Q: What does DFT-PBEsol give for Mg2CdO3 (P-3m1) (+1.6% biaxial strain in the (10-10) plane) (remark: doubtful)?
A: The c-axis lattice thermal conductivity at room temperature is 5.573 W/mK.